bare NiSi(010), in the setting Pnma, whose b is the shortest axis, C atom (bonded to 3 H and C; one of 2 alike) of intact adsorbed acetone, coverage 0.89 per nm²; r2SCAN ΔSCF on r2SCAN+rVV10 geometries (remark: not checked against measurements; the thin slab distorts; the surface is metastable, as it has a lower form); core-level C 1s binding-energy shift (relative to C bonded to 3 H and C in gaseous acetone, after adding the adsorbate-free surface's work function): -2.19 eV; initial-state part of the C 1s shift (relative to C bonded to 3 H and C in gaseous acetone, after adding the adsorbate-free surface's work function): 0.16 eV; final-state (screening) part of the C 1s shift (relative to C bonded to 3 H and C in gaseous acetone, after adding the adsorbate-free surface's work function): -2.35 eV
non-crystalline InGaZnO₄ formed by cooling at 3 kelvin per picosecond, In atom (bonded to 6 O; 2.58 Å from the defect) at interstitial H (charge +1; as a hydroxyl; nearest metals In at 2.6 Å, Zn at 2.6 Å, In at 2.6 Å, Ga at 2.7 Å and Zn at 2.9 Å); DFT (r2SCAN) (remark: such values missed their lab check, which had only other elements; a learned potential made the glass; includes a lasting rearrangement of the glass); quadrupole coupling C_Q of ¹¹⁵In: 221 MHz; field-gradient asymmetry η: 0.84
isolated system of one neutral sulfur atom and one neutral antimony atom, lowest-energy electronic solution found, vs. two non-interacting atoms; scalar-relativistic Hartree-Fock (remark: not checked against measurements); interaction energy (0.6 Å apart): 895.0 eV; interaction energy (0.7 Å apart): 537.9 eV; interaction energy (0.8 Å apart): 328.5 eV; interaction energy (0.9 Å apart): 209.1 eV; interaction energy (1 Å apart): 138.5 eV; interaction energy (1.1 Å apart): 93.96 eV
a regular O atom near the interface of amorphous Al2O3 on amorphous InGaZn4O7, 0.2 Å into the amorphous Al2O3 from interface 1, total charge +1, reaction: O-H → H on another O, sought towards the channel's middle; DFT (r2SCAN) (remark: one path at one site in one model; the reactants have a lower arrangement; only H's modes are counted; not checked against measurements); zero-point correction to the forward barrier (with hydrogen): -0.148 eV; zero-point correction to the forward barrier (with deuterium): -0.104 eV; zero-point correction to the reverse barrier (with hydrogen): -0.144 eV; zero-point correction to the reverse barrier (with deuterium): -0.102 eV; zero-point correction to the reaction energy (with hydrogen): -0.003 eV; zero-point correction to the reaction energy (with deuterium): -0.002 eV
bare Ge(100) in the p(2×2) buckled-dimer reconstruction, reaction SiCl4 → SiCl3* + Cl*, 1.28 nm² slab cell, gas phase at 10 Pa; transition-state theory on HSE06-D3(BJ)//r2SCAN+rVV10 (remark: r2SCAN+rVV10 missed its lab check on sticking probabilities; a lower path may exist; the product can fall back, so it assumes a further step that takes 1 s; with estimated vibrations); log10 of the net rate per site in s⁻¹, ignoring competing reactions (150 °C): 1.8; log10 of the net rate per site in s⁻¹, ignoring competing reactions (250 °C): 1.7; log10 of the net rate per site in s⁻¹, ignoring competing reactions (350 °C): 1.7; log10 of the net rate per site in s⁻¹, ignoring competing reactions (450 °C): 1.2
gas-phase dissociative electron attachment e⁻ + SnMe2Et → SnMe2⁻ + C2H5; CCSD(T)//ωB97X-D3(BJ) (remark: not checked against measurements); thermochemical threshold energy at 0 K: 0.73 eV
NiAl in Pm-3m, Rh on Ni's site; PBEsol on r2SCAN geometries (remark: not checked against measurements); solution energy (against bulk Rh and bulk Ni): -0.57 eV
substrate-free ZrO₂ film with a thickness of 8 cation layers, cut parallel to the (001) plane of the polar Pca21 crystal, bulk polarization along c, pristine surfaces, named by the polarization of the unrelaxed slab; r2SCAN+rVV10 (remark: not checked against measurements; the film left that phase as it relaxed, and what it became depends on the search); spacing between cation layers 1 and 2 (counted from the polarization's positive face): 2.667 Å; spacing between cation layers 2 and 3 (counted from the polarization's positive face): 2.661 Å; spacing between cation layers 3 and 4 (counted from the polarization's positive face): 2.652 Å; spacing between cation layers 4 and 5 (counted from the polarization's positive face): 2.652 Å; spacing between cation layers 5 and 6 (counted from the polarization's positive face): 2.657 Å; spacing between cation layers 6 and 7 (counted from the polarization's positive face): 2.645 Å
initial complex formed between SiCl(CH₃)₃ and SiH₂ in the gas phase en route to the insertion product CH₃SiH₂SiCl(CH₃)CH₃, singlet state; ωB97M-V//ωB97X-D3(BJ) (remark: not checked against measurements); enthalpy at 298 K relative to the separated reactants: -43.6 kJ/mol
gas-phase ion-pair formation e⁻ + YMeCl2 → YMeCl⁺ + Cl⁻ + e⁻; CCSD(T)//ωB97X-D3(BJ) (remark: not checked against measurements); thermochemical threshold energy at 0 K: 8.04 eV
O on N's site beside a vacancy of N in free-standing monolayer h-BN; r2SCAN+rVV10 (remark: such values missed their lab check); transition level above valence band (+2/+1): -0.52 eV; transition level relative to the vacuum level (+2/+1): -6.56 eV; transition level above valence band (+1/0): 0.76 eV; transition level relative to the vacuum level (+1/0): -5.28 eV; transition level above valence band (0/-1): 3.79 eV; transition level relative to the vacuum level (0/-1): -2.26 eV
isolated system of one neutral silicon atom and one neutral molybdenum atom, lowest-lying state found, central collision (b = 0), energy in the centre-of-mass frame; scalar-relativistic CCSD(T) (remark: not checked against measurements); distance of closest approach (at 3000 eV): 0.3489 Å
the first transition state in the aqueous cleavage of the Si-O bond of Si(OH)-O at a corner of the cage Si4O6, whose other corners bear H (a cluster model of SiO2) by HF with H3O⁺, 3 further explicit waters, etchant at 1 mol/L, its parts already together, associative path; at this point: Si-F forms and H transfer; B3LYP-D4/C-PCM; Si-O distance (bond to the leaving group): 1.667 Å; magnitude of the imaginary frequency: 160 cm-1; Si-F distance (forming bond): 2.205 Å; angle between the forming bond and the bond to the leaving group: 82 degrees
ScRuSi in Pnma, (010) top surface, current in that plane and perpendicular to [100], single crystal with fully diffuse surfaces; r2SCAN + a Boltzmann size-effect model (remark: not checked against measurements; its bulk resistivity comes from a calculation that missed its lab check); thin-film resistivity at 295 K (5 nm thick): 81.9 μΩ cm; thin-film resistivity at 295 K (10 nm thick): 75.0 μΩ cm; thin-film resistivity at 295 K (20 nm thick): 71.7 μΩ cm
pristine Ru(0001), surface Ru atom (bonded to 9 Ru, and to C of the adsorbate; level with the adsorbate-free surface's top heavy atom; one of 3 alike) beside reacted HfCp2Me2 (split into C11H13Hf (on Ru) and CH3 (on Ru)), adsorbate coverage of 0.99 per nm²; RPBE ΔSCF on r2SCAN+rVV10 geometries (remark: its lab check passed, but had no case like this; other products may be lower); core-level Ru 3d5/2 binding energy (from the Fermi level, calibrated to one measured line): 279.78 eV; core-level Ru 3d5/2 binding-energy shift (relative to the substrate's own line): -0.22 eV
a fault with a vector of about [0.45 -0.41 0.5], which began as the Al-rich antiphase boundary on (2 1 0) with displacement vector 1/2[1 -1 1] in CsCl-type RuAl; LAK + Landauer transport (remark: the same calculation in r2SCAN missed its lab check on pure metals' clean boundaries; it slid to another displacement vector as it relaxed); specific resistance: 2.08 fΩ m²; mean electron reflection probability: 73.4 %; Landauer conductance per area: 0.3527 ×10¹⁵ S/m²
gaseous TeEtF, name: ethylfluorotellurium; binary-encounter-Bethe (BEB) theory on Hartree-Fock orbitals with an ωB97M-V threshold (remark: not checked against measurements); total electron-impact ionization cross section at 70 eV: 10.9 Å²; total electron-impact ionization cross section at 100 eV: 10.5 Å²; total electron-impact ionization cross section at 200 eV: 8.34 Å²; total electron-impact ionization cross section at 500 eV: 4.90 Å²; total electron-impact ionization cross section at 1000 eV: 2.97 Å²
non-crystalline SiO₂ carrying 4.1 OH per nm² of surface, Si atom (in C7H9O2Si; bonded to 2 O and C, and to O of the surface) of the adsorbed product of the step O-SiPh(OMe)2* + H2O → O-SiPh(OH)(OMe)* + MeOH (earlier: SiPh(OMe)3 binds at O-H and loses OMe as MeOH), adsorbate coverage of 0.69 per nm²; HSE06 ΔSCF on r2SCAN+rVV10 geometries (remark: its lab check passed, but had no case like this; one small patch, and a learned potential made the glass; the surface is metastable, as it has a lower form; the product may have lower forms); core-level Si 2p3/2 binding energy (from the vacuum level of the adsorbate-free surface, calibrated to one measured line): 108.06 eV; core-level Si 2p3/2 binding-energy shift (relative to the substrate's own line): -0.85 eV
aqueous-phase scission of the silicon–nitrogen bond in Si(NH₂)₃-N(CH₃)₂ (a molecular model for SiCN) by the HF₂⁻ ion, microsolvated by 3 extra waters, 1 mol/L etchant, associative route; LC-ωPBE-D3(BJ)/SMD//B3LYP-D4 (remark: this method missed its lab check); Gibbs energy of the reactant complex relative to the separated reactants (25 °C): 5.3 kJ/mol; Gibbs energy of the first transition state relative to the separated reactants (Si-F forms, 25 °C): 24.7 kJ/mol; Gibbs energy of the intermediate relative to the separated reactants (adduct, 25 °C): -20.7 kJ/mol; Gibbs energy of the second transition state relative to the separated reactants (Si-N breaks, 25 °C): -9.5 kJ/mol; Gibbs energy of the product complex relative to the separated reactants (25 °C): -31.9 kJ/mol
splitting of chemisorbed CHNH₂ into adsorbed CHNH and a hydrogen adatom on Si-terminated Mo₃Si(110); harmonic transition-state theory on rev-vdW-DF2 (remark: this method missed its lab check on barriers); log10 of the forward rate constant in s⁻¹ (200 °C): 2.9; log10 of the forward rate constant in s⁻¹ (300 °C): 4.8; log10 of the forward rate constant in s⁻¹ (400 °C): 6.1; log10 of the backward rate constant in s⁻¹ (300 °C, per site at unit coverages): 6.5
ordered Hf₀.₅Zr₀.₅O₂ in P2₁, no. 4, point defect Bi(Zr), atomically ordered alloy, each species in equilibrium with its pure elemental phase; r2SCAN with HSE06 band edges (remark: not checked against measurements); formation energy with Fermi level in mid gap: 7.94 eV; most stable charge with Fermi level in mid gap: -1 e
additional ruthenium atom in the amorphous TiB₂ matrix, relaxed from the largest voids, site-averaged; DFT (r2SCAN) (remark: a learned potential made the glass); Bader charge of Ru (at rest): -0.23 e; Bader volume of Ru (at rest): 15.3 Å³; magnetic moment of Ru (at rest): 0.0 μB; distance from Ru to its nearest atom (at rest): 2.11 Å
clean (101̄0)-oriented AlN surface, surface Al atom (bonded to 3 N, and to N of the adsorbate; level with the adsorbate-free surface's top heavy atom; one of 2 alike) beside reacted SiH(NMe2)3 (split into C4H13N2Si (on Al and N) and C2H6N (on Al)), adsorbate coverage of 1.08 per nm²; HSE06 ΔSCF on r2SCAN+rVV10 geometries (remark: its lab check passed, but had no case like this; other products may be lower); core-level Al 2p3/2 binding-energy shift (relative to the substrate's own line): 0.14 eV
the gas-phase dissociative ionization e⁻ + Hf(NHMe)(OMe)3 → Hf(OMe)3 + NHMe⁺ (rearranged) + 2 e⁻; ωB97M-V//ωB97X-D3(BJ) (remark: not checked against measurements); thermochemical threshold energy at 0 K: 10.13 eV